Calculated properties

Within PBEsol at r2SCAN's lattice, the complex formed by Si-site Zr and Si-site P in alpha-quartz silicon(IV) oxide (C1 geometry, q = +1) is found to have a mean separation of the defect's phosphorus atom from 4 neighbouring oxygen atoms of 1.541 angstrom.